First-principles data

## Ta(CH3O)(NH3)(ads) → Ta(CH3O)(ads) + NH3(ads) on ε-TaN(10-11) (N termination)
rev-vdW-DF2 results
r(Ta···N) of the scissile bond in the transition structure: 3.25 Å
magnitude of the TS imaginary frequency with the slab atoms held fixed: 59 cm-1
net adsorbate charge at the transition state from Bader analysis: 0.79 e
zero-point energy contribution to the forward activation barrier: -0.03 eV